Calculated properties

We ran DFT-r2SCAN on a Ga atom (neighbours O at 1.83, 1.84 and 1.86 Å; H at 1.60 Å; nearest metal Zn at 2.87 Å; 1.6 Å from the defect) at an O vacancy holding one H (charge +1; as H on metal; the missing O was bonded to 1 In, 1 Ga and 1 Zn; nearest metals Ga at 1.7 Å, Zn at 2.1 Å, In at 2.3 Å, Zn at 2.8 Å and Zn at 3.0 Å) in amorphous InGaZnO4 (a-InGaZnO4) (remark: not checked against measurements; a learned potential made the glass; without the cell's charged background, about 0.2 eV higher per unit of positive charge; with the core hole its sign may differ) and found that its initial-state Ga 1s binding-energy shift (relative to its element's mean in the defect-free film) is 0.27 eV and its initial-state Ga 1s binding-energy shift (relative to the same atom without the defect) is 0.47 eV.
When a Ga atom (bonded to 4 O; 3.79 Å from the defect) at interstitial H (charge +1; as a hydroxyl; nearest metals Ga at 2.4 Å, Ga at 2.4 Å, In at 2.9 Å, In at 3.1 Å and Ga at 3.1 Å) in amorphous InGaZnO_x (In/Ga/Zn molar ratio 2/2/1) is calculated with DFT-r2SCAN (remark: not checked against measurements; a learned potential made the glass; without the cell's charged background, about 0.2 eV higher per unit of positive charge; with the core hole its sign may differ), the initial-state Ga 1s binding-energy shift (relative to its element's mean in the defect-free film) is 0.05 eV and the initial-state Ga 1s binding-energy shift (relative to the same atom without the defect) is -0.09 eV.
When a Ga atom (neighbours O at 1.85, 1.89, 2.04 and 2.08 Å; H at 1.63 Å; nearest metal Ga at 3.00 Å; 1.63 Å from the defect) at an O vacancy holding one H (charge -1; as H on metal; the missing O was bonded to 2 In and 2 Ga; nearest metals Ga at 1.9 Å, Ga at 2.4 Å, In at 2.5 Å, In at 2.6 Å and In at 2.7 Å) in amorphous InGaO_x (In/Ga = 1/2) is calculated with DFT-r2SCAN (remark: not checked against measurements; a learned potential made the glass; metals trap two of the electrons, and in HSE06 such forms are almost never as stable as charge +1; without the cell's charged background, about 0.2 eV higher per unit of positive charge; with the core hole its sign may differ), the initial-state Ga 1s binding-energy shift (relative to its element's mean in the defect-free film) is 0.26 eV and the initial-state Ga 1s binding-energy shift (relative to the same atom without the defect) is 0.13 eV.
We ran DFT-r2SCAN on a Ga atom (bonded to 5 O; 2.65 Å from the defect) at an O vacancy holding one H (charge -1; as H on metal; the missing O was bonded to 4 Ga; nearest metals Ga at 1.2 Å, Ga at 1.5 Å, Ga at 3.2 Å, Ga at 3.4 Å and Ga at 3.4 Å) in amorphous Ga2O3 (a-Ga2O3) (remark: not checked against measurements; a learned potential made the glass; metals trap two of the electrons, and in HSE06 such forms are almost never as stable as charge +1; without the cell's charged background, about 0.2 eV higher per unit of positive charge; with the core hole its sign may differ) and found that its initial-state Ga 1s binding-energy shift (relative to its element's mean in the defect-free film) is -0.03 eV and its initial-state Ga 1s binding-energy shift (relative to the same atom without the defect) is -0.09 eV.
When a Ga atom (bonded to 4 O; 3.63 Å from the defect) at an O vacancy holding one H (charge -1; as H on metal; the missing O was bonded to 2 In and 2 Zn; nearest metals In at 2.1 Å, Zn at 2.2 Å, Zn at 2.3 Å, In at 2.4 Å and In at 2.8 Å) in amorphous InGaZnO_x (In/Ga/Zn molar ratio 4/2/3) is calculated with DFT-r2SCAN (remark: not checked against measurements; a learned potential made the glass; it may ionize in a larger cell; metals trap two of the electrons, and in HSE06 such forms are almost never as stable as charge +1; without the cell's charged background, about 0.2 eV higher per unit of positive charge; with the core hole its sign may differ), the initial-state Ga 1s binding-energy shift (relative to its element's mean in the defect-free film) is -0.28 eV and the initial-state Ga 1s binding-energy shift (relative to the same atom without the defect) is 0.07 eV.
When a Ga atom (bonded to 4 O; 2.46 Å from the defect) at an O vacancy holding two H (charge 0; as two H on metals; the missing O was bonded to 1 In and 2 Ga; nearest metals Ga at 2.1 Å, Ga at 2.4 Å, In at 2.5 Å, Ga at 2.9 Å and Ga at 3.3 Å) in amorphous InGaZnO_x (In/Ga/Zn molar ratio 1/4/1) is calculated with DFT-r2SCAN (remark: not checked against measurements; a learned potential made the glass; with the core hole its sign may differ), the initial-state Ga 1s binding-energy shift (relative to its element's mean in the defect-free film) is -0.20 eV and the initial-state Ga 1s binding-energy shift (relative to the same atom without the defect) is 0.11 eV.
We ran DFT-r2SCAN on a Ga atom (bonded to 4 O and 1 H; to 5 O without the defect; 1.98 Å from the defect) at an O vacancy holding one H (charge -1; as H on metal; the missing O was bonded to 3 Ga; nearest metals Ga at 1.4 Å, Zn at 2.0 Å, Ga at 2.3 Å, Zn at 3.0 Å and Ga at 3.2 Å) in amorphous InGaZnO_x (In/Ga/Zn molar ratio 1/2/1) (remark: not checked against measurements; a learned potential made the glass; metals trap two of the electrons, and in HSE06 such forms are almost never as stable as charge +1; without the cell's charged background, about 0.2 eV higher per unit of positive charge; with the core hole its sign may differ) and found that its initial-state Ga 1s binding-energy shift (relative to its element's mean in the defect-free film) is 0.07 eV and its initial-state Ga 1s binding-energy shift (relative to the same atom without the defect) is 0.28 eV.
When a Ga atom (bonded to 5 O; to 4 O without the defect; 2.54 Å from the defect) at interstitial H (charge +1; as a hydroxyl; nearest metals Ga at 2.5 Å, Zn at 2.7 Å, In at 2.8 Å, Ga at 3.4 Å and Ga at 3.4 Å) in amorphous InGaZnO_x (In/Ga/Zn molar ratio 1/3/2) is calculated with DFT-r2SCAN (remark: not checked against measurements; a learned potential made the glass; without the cell's charged background, about 0.2 eV higher per unit of positive charge; with the core hole its sign may differ), the initial-state Ga 1s binding-energy shift (relative to its element's mean in the defect-free film) is 0.59 eV and the initial-state Ga 1s binding-energy shift (relative to the same atom without the defect) is 0.32 eV.
When a Ga atom (bonded to 4 O; 3.26 Å from the defect) at interstitial H (charge -1; as a hydroxyl; nearest metals Zn at 2.4 Å, In at 2.5 Å, In at 2.5 Å, In at 2.6 Å and In at 2.9 Å) in amorphous In-Ga-Zn oxide (In:Ga:Zn = 2:3:1) is calculated with DFT-r2SCAN (remark: not checked against measurements; a learned potential made the glass; metals trap two of the electrons, and in HSE06 such forms are almost never as stable as charge +1; includes a lasting rearrangement of the glass; without the cell's charged background, about 0.2 eV higher per unit of positive charge; with the core hole its sign may differ), the initial-state Ga 1s binding-energy shift (relative to its element's mean in the defect-free film) is 0.14 eV and the initial-state Ga 1s binding-energy shift (relative to the same atom without the defect) is 0.06 eV.
When a Ga atom (bonded to 4 O; 2.43 Å from the defect) at an O vacancy holding one H (charge +1; as H on metal; the missing O was bonded to 1 In and 2 Ga; nearest metals In at 1.9 Å, Ga at 2.4 Å, Ga at 2.7 Å, Zn at 3.2 Å and Zn at 3.3 Å) in amorphous InGaZnO_x (In/Ga/Zn molar ratio 2/1/1) is calculated with DFT-r2SCAN (remark: not checked against measurements; a learned potential made the glass; without the cell's charged background, about 0.2 eV higher per unit of positive charge; with the core hole its sign may differ), the initial-state Ga 1s binding-energy shift (relative to its element's mean in the defect-free film) is 0.29 eV and the initial-state Ga 1s binding-energy shift (relative to the same atom without the defect) is 0.27 eV.
When a Ga atom (bonded to 4 O; 3.09 Å from the defect) at an O vacancy (charge 0; the missing O was bonded to 2 Ga and 1 Zn; nearest metals Ga at 1.3 Å, Ga at 1.7 Å, Zn at 2.3 Å, Ga at 3.1 Å and Zn at 3.1 Å) in amorphous In-Ga-Zn oxide (In:Ga:Zn = 1:3:6) is calculated with DFT-r2SCAN (remark: not checked against measurements; a learned potential made the glass; with the core hole its sign may differ), the initial-state Ga 1s binding-energy shift (relative to its element's mean in the defect-free film) is 0.56 eV and the initial-state Ga 1s binding-energy shift (relative to the same atom without the defect) is 0.05 eV.